Formula & Space group & Theory & Result \\
\hline
Rb2Li2RhO4 & C2/m, No. 12 & PBEsol+DMFT & maximum dynamically screened moment of a d shell in the paramagnetic state 0.761 Bohr magnetons; highest instantaneous on-site magnetic moment of the d electrons 1.418 Bohr magnetons \\
PbGa2Te4 & Cccm, No. 66 & r2SCAN meta-GGA & ρ 6.205 g/cc; average nearest-neighbor distance 2.749 Å; lattice parameter along the a axis 6.772 Å; unit-cell edge length b 11.62 Å; lattice parameter c 11.66 Å; ⟨d_NN⟩ (Pb site, 8-fold coordination) 3.455 Å \\